When the Pd_Rh defect (site 2 of 2) in La8Rh5Ag in I-4, no. 82 (1 of 10 replaced) is calculated with DFT-PBEsol, the substitution energy is 0.0 eV. We ran r2SCAN+SOC on the H_i^0 defect in Ti2IrGe2 in P4/mnc, no. 128 (40-atom simulation cell) and found that its mean density of states in a window of roughly ±0.4 eV centred on EF is 0.640 states/eV per atom. We ran DFT-HSE06 on the As_Si defect (site 1 of 3) in Ru6ZnSi5 in C2/m, no. 12 (1 of 10 replaced) and found that its substitution energy is 1.5 eV. We ran DFT-PBEsol on the (101) surface of L10 AuCu in P4/mmm (19.9 Å film) and found that its E_vac − EF is 5.1 eV.